Compound, System, Method, Remark, "Log10 of the rate constant in cm³ molecule⁻¹ s⁻¹ (100 °C, high-pressure limit)", "Log10 of the rate constant in cm³ molecule⁻¹ s⁻¹ (200 °C, high-pressure limit)", "Log10 of the rate constant in cm³ molecule⁻¹ s⁻¹ (300 °C, high-pressure limit)", "Log10 of the rate constant in cm³ molecule⁻¹ s⁻¹ (400 °C, high-pressure limit)"
the gas-phase reaction Hf(CH3O)(MeCp)2(CH3) + cyclo[OSiH2OSiH2] → Hf(OSiH2OSiH2CH3)(CH3O)(MeCp)2, second reactant: a molecular model of a siloxane ring of two Si; surface modeled: silica, transition-state theory with Eckart tunneling on ωB97M-V//ωB97X-D3(BJ), not checked against measurements, -19.5, -18.7, -18.2, -17.8